| Formula | Symmetry | Functional | Result |
|---|---|---|---|
| Sr5P3F | P63/mcm | r²SCAN+rVV10 | average volume per atom 25.3 Å3/atom |
| Ca2BiVO6 | Cmc21 | r²SCAN | per-axis rms displacement of Ca atoms from equilibrium at 298 K 0.100 Å; per-axis rms displacement of Bi atoms from equilibrium at 298 K 0.083 Å; per-axis rms displacement of V atoms from equilibrium at 298 K 0.082 Å; per-axis rms displacement of O atoms from equilibrium at 298 K 0.106 Å |